Simulation summary

Formula & Case & Functional & Remark & Result \\
\hline
H/Si(110) (H-capped everywhere but the reacting site) & band of the antisymmetric stretch of H bonded to two Si (one mode per cell) at the reacting site after the step SiH3* → SiH* + H2(g) (at two bonded surface atoms (Ge-SiH3 and Ge-H)), in-plane cell area of 1.3 nm² & DFT (PBEsol) & the product may have lower forms & harmonic wavenumber 1594 cm-1 \\
OH-terminated α-cristobalite SiO$_2$(101) with 4.9 single Si-OH groups per nm² & band of the antisymmetric Si-O stretch of O bonded to two Si (mixed with the rock of CH3 bonded to N; one mode per cell) at the reacting site after the step O-H* + SiMe2(NMe2)2 → O-SiMe(NMe2)2* + CH4, in-plane cell area of 1.6 nm² & DFT (PBEsol) & such values missed their lab check in r2SCAN+rVV10; the product may have lower forms & harmonic wavenumber 1093 cm-1 \\
β-Si$_3$N$_4$(0001) (NH$_2$: 6.0 nm⁻², NH: 6.0 nm⁻²) & band of the bend of NH bonded to two Si (the highest in wavenumber of 3 such; one mode per cell) at the reacting site after the step N-H* + SiMe2(NMe2)2 → N-SiMe2(NMe2)* + HNMe2, in-plane cell area of 1.5 nm² & DFT (PBEsol) & such values missed their lab check in r2SCAN+rVV10; the product may have lower forms & harmonic wavenumber 1221 cm-1 \\
m-HfO$_2$ & ($\mathrm{C_{O}}$ + $\mathrm{In_{Hf}}$) complex, charge +3, at a 3-fold site of O, C1 symmetry, local vibrational mode: the 2nd highest of 3 & DFT (r2SCAN) & its lab check passed, but had no case like this; the structure may be metastable in r2SCAN & harmonic wavenumber 954 cm-1; harmonic wavenumber (¹³C in place of ¹²C at the defect's C) 929 cm-1 \\